Q: What does DD-PBE0 on HSE06 geometries give for a defect pair of a Ti substitutional on Hf and an Al substitutional on Hf in hafnium zirconate (HfZrO₄) (Pc) (polar orthorhombic phase, Hf and Zr in alternate (001) planes, charge -2, spin 1/2, about C1 symmetry, nucleus: Zr with 7 O at 2.05 to 2.24 Å, 3.39 Å from the atom with the most spin) (remark: hardly checked against measurements for such a metal; the isotropic part lacks core polarization)?
A: The ⁹¹Zr anisotropic hyperfine coupling constant b (A∥ = a + 2b) is 0.34 MHz.

Task: estimate the DD-PBE0 on HSE06 geometries result for a defect pair of a N substitutional on O and a La substitutional on Zr in baddeleyite (zirconium oxide) (charge +3, spin 1/2, on the O site with 3 Zr at a mean 2.09 Å, about C1 symmetry, nucleus: Zr with 7 O at 2.04 to 2.31 Å, 3.08 Å from the atom with the most spin) (remark: the isotropic part lacks core polarization).
Answer: ⁹¹Zr anisotropic hyperfine coupling constant b (A∥ = a + 2b) -2.46 MHz

Q: What does DFT-HSE06 give for Zr on La's site next to interstitial H in hexagonal La2O3 (P-3m1) (charge +1, spin 1/2, about C1 symmetry, nucleus: Zr with 5 O at 2.05 to 2.22 Å and 1 H at 2.42 Å, part of the defect, 2.42 Å from the atom with the most spin) (remark: hardly checked against measurements for such a metal; this charge is never the stable one; the orbital term is left out, and may be large; the isotropic part lacks core polarization)?
A: The ⁹¹Zr anisotropic hyperfine coupling constant b (A∥ = a + 2b) is -19.6 MHz.

Q: What does r²SCAN on HSE06 geometries give for a Si-site vacancy in zircon-type ZrSiO₄ (charge 0, spin 1, about C1 symmetry, nucleus: Zr with 8 O at 1.97 to 2.37 Å, 4.27 Å from the atom with the most spin) (remark: a lower, rearranged state exists; the state is in doubt; the isotropic part lacks core polarization; in a test radical the isotropic part was over 25% off the all-electron value)?
A: The ⁹¹Zr anisotropic hyperfine coupling constant b (A∥ = a + 2b) is -0.76 MHz.